First-principles data

1. IrNiRhW in I-4m2: LDA electronic DOS in a window of about ±0.2 eV centered on the Fermi energy 0.909 states/eV per atom, mean Fermi speed 3.304 10⁵ m/s
2. Se3Y2 in R-3c: AM05 atomic volume 28 Å³/atom